{"compound": "SrBi2O6", "space_group": "P-31m, no. 162", "system": "at 3 GPa", "method": "DFT-HSE06", "calculated band gap Eg [eV]": 2.85, "experiment": "SrBi2O6 (P-31m) at ambient pressure: optical gap = 2.0 eV (diffuse reflectance)"}